compound	case	functional	remark	O K-edge onset energy relative to that of the same atom in the defect-free cell [eV]	O K-edge absorption centroid shift relative to the same atom without the defect [eV]
amorphous mixed oxide of indium, gallium and zinc in the atomic proportions 2:3:1	O atom (of a hydroxyl; neighbours Ga at 2.10 Å (which has 6 O), In at 2.29 Å (6 O), Zn at 2.32 Å (5 O); H at 0.989 Å; 0.99 Å from the defect) at interstitial H (charge +1; as a hydroxyl; nearest metals Ga at 2.5 Å, Zn at 2.6 Å, Zn at 2.8 Å, In at 2.9 Å and In at 2.9 Å)	r2SCAN with a full core hole	such values missed their lab check; a learned potential made the glass	1.89	0.52
amorphous mixed oxide of indium, gallium and zinc in the atomic proportions 1:2:1	O atom (neighbours Ga at 1.77 Å (which has 3 O), Zn at 1.98 Å (4 O), In at 2.10 Å (5 O); 3.03 Å from the defect) at an O vacancy (charge 0; the missing O was bonded to 1 In and 2 Ga; nearest metals Ga at 1.6 Å, In at 1.9 Å, Ga at 2.4 Å, Zn at 2.8 Å and In at 3.6 Å)	LAK with a full core hole on r2SCAN geometries	such values missed their lab check; a learned potential made the glass	-0.01	0.09